monoclinic hafnium dioxide (space group P2<sub>1</sub>/c, No. 14), scandium atom occupying a hafnium lattice site paired with a vacancy on the oxygen sublattice, charge +2, spin 1/2, on the O site with 3 Hf at a mean 2.08 Å, about C1 symmetry, nucleus: O with 1 Sc at 2.17 Å and 2 Hf at 2.19 to 2.31 Å, with the most spin | r2SCAN on HSE06 geometries (remark: in a test radical the isotropic part was over 25% off the all-electron value) | isotropic ¹⁷O hyperfine coupling a: -81.3 MHz | axial ¹⁷O hyperfine coupling b (A∥ = a + 2b): -102 MHz